Simulation summary

[HSE06+D3] C4Br2F6Te (space group C2/c), at 4.5 GPa: cell parameter a = 8.947 Å, b-axis length = 9.976 Å, cell parameter along the c axis = 8.917 Å, crystallographic density D_x = 3.866 g/cm^3, mean NN distance = 1.578 Å, shortest F–neighbor distance in the first coordination shell = 1.305 Å